First-principles data

Ir3Rh in P4/mmm, neutral iridium antisite on the rhodium site, calculated in a cell of 32 atoms; r2SCAN+SOC; N(E) within ~0.4 eV of EF: 0.981 states/eV per atom
ordered Hf1.5Zr0.5C in R-3m, hafnium-site scandium, sublattice concentration 1/12; r2SCAN; ΔE_sub: 0.17 eV
RbCrI3(1 0 0) in C2/m, 6.8 Å thick film; HSE06; highest spin moment of any atom: 3.837 μ_B
cesium tetrafluoroaurate in C2/m, gold-site cobalt (site 2 of 2), sublattice concentration 1/4; TASK; total spin moment per cell: 4 μ_B; highest spin moment of any atom: 3.221 μ_B
Ti7VC4 in R3m, neutral titanium vacancy defect (site 1 of 3), calculated in a cell of 24 atoms; optB88-vdW; N(E) within ~0.4 eV of EF: 0.715 states/eV per atom
ScTiNi2 in P4/mmm, Pt substituting for Ni, 6.25% Pt; OFR2; N(E) within ~0.4 eV of EF: 0.896 states/eV per atom
InSb3S6 in Cmc21, nanosheet, 1 layer thick; r2SCAN; calculated minimum vertical band gap: 1.804 eV
W2RuNi(1 0 0) in I4/mmm, 7.6 Å thick film; PBEsol; surface energy: 3.46 J/m²
Y4CTe2 in P-1, Si substituting for C, 1 in 5; r2SCAN; unit cell dimension a: 3.970 angstrom; b: 6.394 angstrom; length of lattice vector c: 8.072 angstrom; average distance from the impurity site to the 6 nearest atoms: 2.719 angstrom; ΔV_atom/V_atom: 2.210 %
V5P3 in P63/mcm, neutral P-on-V antisite (8-fold site), 32-atom cell; r2SCAN; N(E) within ~0.4 eV of EF: 0.806 states/eV per atom
TiNb(1 1 0) in P4/mmm, 12.1 Å thick film; HSE06; work function: 4.76 eV
Cs3YF6 in P-1, neutral fluorine vacancy defect (site 3 of 3), calculated in a cell of 30 atoms; r2SCAN+rVV10; total spin moment per cell: 1 μ_B
ordered In0.6Ga0.4As0.4Sb0.6(1 0 0) in I-4m2, 4.4 Å thick film; SOGGA; ionization potential: 4.58 eV
ordered Sn0.75Ge0.25SSe in P222; rVV10; hole eff. mass (directional harmonic avg.): 2.207 m_0; highest phonon frequency at q = 0 for the cell used in the calculation: 359.9 1/cm; mixing energy relative to SnSSe and GeSSe in the Pccm structure: 6.180 meV/atom
Mg2Rh5NiB2 in P4/mbm, neutral nickel vacancy defect, calculated in a cell of 40 atoms; HSE06 (remark: doubtful); total spin moment per cell: 4.207 μ_B
Ti2MoGe2Si4, (001)-oriented film, thickness t ≈ 13 Å (ordered-cell indices), Sn substitution at the outermost Si sites; HSEsol (remark: doubtful); work function: 3.66 eV
α-nickel molybdate, molybdenum-site niobium (site 2 of 2), 25% Nb substitution; Hartree-Fock; total spin moment per cell: 7 μ_B; highest spin moment of any atom: 1.872 μ_B
Ag6InSn in P-6m2, tin-site bismuth, sublattice concentration 1/6; optPBE-vdW; N(E) within ~0.4 eV of EF: 0.309 states/eV per atom
Ti4Co5Ag in P4/mmm; SevenNet-l3i5 (machine-learned potential); formation energy: -0.33 eV per atom
WPt6In in P4/mmm, neutral platinum vacancy defect (next to 4 In and 8 Pt), 32 atoms per supercell, pure elements as reference; AM05 (remark: doubtful: it includes the strain energy of another functional's geometry); defect formation enthalpy ΔHf: 0.99 eV
CePtZn(0 0 1) in Pnma, 4.0 Å thick film; r2SCAN+SOC; calculated electronic band gap: 0.00 eV
YAg2Si2 in I4/mmm, neutral interstitial nitrogen atom, calculated in a cell of 25 atoms; optB88-vdW; N(E) within ~0.4 eV of EF: 0.249 states/eV per atom
La2PdCu3Al4 in P-4m2, neutral La-on-Pd antisite, 40-atom cell, from the pure elements; PBEsol; defect formation enthalpy ΔHf: 2.58 eV
RhZnSb(1 1 0) in F-43m, 8.6 Å thick film; LDA; N(E) within ~0.2 eV of EF: 0.617 states/eV per atom
MoNi2Si2(1 0 0) in P4/mbm, 13.4 Å thick film; PBEsol; N(E) within ~0.2 eV of EF: 0.494 states/eV per atom
Mg5VO6(0 1 0) in C2/m, 9.0 Å thick film; HSE06 (remark: doubtful: the k-mesh, or the interpolation on it, may be too coarse); work function: 2.93 eV
Ti2PdN(11-20) in P63/mmc, 7.4 Å thick film; r2SCAN; surface energy: 2.19 J/m²
Tl2Pd3Se4(0 0 1) in Fmmm, 12.0 Å thick film; HSE06; electron affinity χ: 3.73 eV
In7PAs4Sb2 in P1, neutral phosphorus antisite on the arsenic site (site 3 of 4), 28 atoms per supercell, pure elements as reference; MACE-MPA-0 (machine-learned potential); defect formation enthalpy ΔHf: 0.07 eV
AgCu2PS4 in Pmn21, silver-site manganese, sublattice concentration 1/4; DD-r2SCANH; calculated maximum gap around the Fermi energy: 1.183 eV; calculated E_LUMO − E_HOMO: 0.819 eV; total spin moment per cell: 4 μ_B; highest spin moment of any atom: 4.142 μ_B
Ca2ScSbO6(0 1 0) in P21/c, 11.3 Å thick film; LDA; ionization potential: 6.52 eV
GeSnSiC3 in P1; HSE06; hole eff. mass (directional harmonic avg.): 0.414 m_0